DFT results

Calculations on V_{N}–Li_{Al} in AlN (charge -2, spin 1/2, about Cs symmetry, nucleus: Al with 3 N at 1.90 to 1.92 Å, with the most spin) with HSE06 (remark: the isotropic part lacks core polarization) yield an isotropic ²⁷Al hyperfine coupling a of 464 MHz and an axial ²⁷Al hyperfine coupling b (A∥ = a + 2b) of 24.9 MHz.